vdW-DF-cx predicts that ZrPd2Si3 (I4/mmm) (on the lattice of ZrNi2Si3) has a D(E) averaged from about 0.4 eV below to about 0.4 eV above E$_F$ of 0.310 states/eV per atom.
DD-r2SCANH predicts that rhombohedral TaLi$_7$O$_6$ (R3, #146) has a calculated band-gap energy of 7.58 eV.
PET-OMat-S (machine-learned potential) predicts that tetragonal Ni$_9$Co$_2$As (P4/mmm, #123) has a C$_{44}$ of 96.68 GPa, a Poisson's ratio (Hill) of 0.320, a longitudinal sound velocity v$_l$ (polycrystalline) of 5.656 km s⁻¹, a shear sound speed (polycrystalline) of 2.910 km s⁻¹ and a Debye temperature from elastic constants of 435.6 K.
r2SCAN meta-GGA predicts that PbGe4O9 (C2) has a minimum first-shell distance around Ge of 1.738 Å and a longest Ge–neighbour distance in the first coordination sphere of 1.927 Å.
SevenNet-0 (machine-learned potential) gives cubic perovskite HfSrO$_3$ (initial space group: Pm-3m) a formation enthalpy of -3.40 eV per atom. Experimentally, HfSrO3 (Pnma) has a formation enthalpy of -426.26 kcal/mol (298 K).
HSE06 hybrid DFT predicts that tetragonal Nb$_{12}$TiTa$_2$ (I4/m, #87) (-0.75% axial strain in the [001] direction) has a mean atomic volume of 17.8 Å³ per atom.
PET-OMat-S (machine-learned potential) predicts that tetragonal ordered Ni$_3$In$_{0.5}$Al$_{0.25}$Ga$_{0.25}$ (I4/mmm, #139) ((001) in-plane biaxial strain of -0.8%) has a mean atomic volume of 12.1 Å³ per atom.
DFT (PBEsol) predicts that CdH12TeO9 (R3) has a static relative permittivity of 7.2.
r2SCAN meta-GGA predicts that tetragonal ordered Ta$_3$W$_{0.5}$Mo$_{0.5}$ (I4/mmm, #139) ((110) in-plane biaxial strain of +0.5%) has a lattice parameter a of 4.604 Å, a lattice constant c of 13.22 Å, a density ρ of 16.19 g/cm^3, a mean nearest-neighbor separation of 2.812 Å, a minimum first-shell distance around Mo of 2.795 Å and a longest Mo–neighbour distance in the first coordination sphere of 2.795 Å.
PBEsol+SOC predicts that rhombohedral Pb$_2$Nb$_3$Ti$_3$ (R32, #155) (constrained to the Ti$_3$Nb$_3$Pt$_2$ lattice) has a calculated band-gap energy of 0.00 eV.
r2SCAN meta-GGA predicts that Zr2PdSi2 (Immm) (at 3 GPa) has a D(E) averaged from about 0.2 eV below to about 0.2 eV above E$_F$ of 0.559 states/eV per atom.
DFT (PBEsol) predicts that Ti4AlC2N3 (R3m) has a formation enthalpy of -1.40 eV per atom.